DFT results

HSE06 with spin–orbit coupling gives C12H2AgBr2N4 in No. 2 a thermoelectric power of the undoped crystal at 300 K with density-of-states scattering of -112 μV K⁻¹, a thermoelectric power of the undoped crystal at 600 K with density-of-states scattering of 12 μV K⁻¹ and a thermoelectric power of the undoped crystal at 900 K with density-of-states scattering of 47 μV K⁻¹.

r2SCAN with spin–orbit coupling gives In4SiS4 in No. 9 (remark: The undoped crystal's own electrons and holes change the coefficient by 10 μV/K or more up to 10¹⁸ per cm³ at 900 K, and the second set's often at heavier doping and lower temperature too. Those values hang on the gap, and on giving electrons and holes the same relaxation time. r2SCAN usually makes a gap too narrow. HSE06 gives these bands a gap of 1.18 eV) a thermoelectric power of the undoped crystal at 600 K with density-of-states scattering of 159 μV K⁻¹ and a thermoelectric power of the undoped crystal at 900 K with density-of-states scattering of 116 μV K⁻¹.